Computed values

At the GGA-PBEsol level, CrNi5 (P-62m) (remark: without LO-TO splitting) shows a highest zone-center phonon of 314 cm⁻¹.
According to PET-OMat-S (machine-learned potential), La$_6$SbTe$_3$S$_2$ (C2/m) (remark: without LO-TO splitting) has a highest zone-center phonon of 232 cm⁻¹.
According to MACE-MPA-0 (machine-learned potential), V$_{N}^{0}$ (site 7 of 8) in SnGeSi$_4$N$_8$ (Pm) (vs. pure elements, 28 atoms/cell) has a formation energy of 1.02 eV.
According to r²SCAN, In$_2$CuSb$_2$ (P2$_1$/c) has a volume of 24.4 Å³ per atom.
According to r²SCAN, V$_{Ru}^{0}$ in RuCrTa$_2$ (Fm$\bar{3}$m) (vs. pure elements, 32 atoms/cell) has a formation energy of 3.24 eV.
At the HISS+SOC level, the (110) surface of Ga2SnTe (I-42d) (6.5 Å film) (remark: doubtful: it includes the strain energy of another functional's geometry) shows a surface energy of 0.55 J/m².
According to r²SCAN, a (10$\bar{1}$0) slab of MoTa$_5$ (P$\bar{3}$m1) (12.0 Å thick layer) has a mean distance to the nearest neighbour of 2.748 Å, a distance between the film's outermost nuclei of 10.51 Å and a shortest distance between two atoms of 2.639 Å.
At the GGA-PBEsol level, the (110) surface of MgScRhPt (F-43m) (4.5 Å film) shows a density of states within about 0.2 eV of the Fermi level of 0.339 states/eV per atom.
At the HSE level, Pb$_{Li}$ in LiNbO3-type ULiO$_3$ (1-in-8 replacement) shows a calculated widest gap near the Fermi level of 2.674 eV, a calculated gap between filled and empty levels of 0.000 eV, a net spin moment of the cell of 9 μB and a largest spin moment on one atom of 1.336 μB.
According to GGA-PBEsol, Ni$_{Sn}^{0}$ (6-fold site) in Sn$_2$Ni$_3$CuSb (Cm) (vs. pure elements, 35 atoms/cell) has a formation energy of 1.77 eV.
According to GGA-PBEsol, a (100) slab of Hg$_2$CdSSe$_2$ (Cmc2$_1$) (12.8 Å thick layer) has a surface energy of 0.18 J/m².
At the DSH level, In$_2$RbCsO$_2$ (Cm) shows a calculated widest gap near the Fermi level of 1.766 eV and a calculated gap between filled and empty levels of 1.766 eV.